DFT results

crystal	case	functional	d_min(S_ads-Cu_surf) [angstrom]	largest S-C bond length change, adsorbed minus free molecule [angstrom]
tBuSH adsorbed on bare Cu(111)	coverage 1.14 per nm², intact	r2SCAN+rVV10	2.30	0.034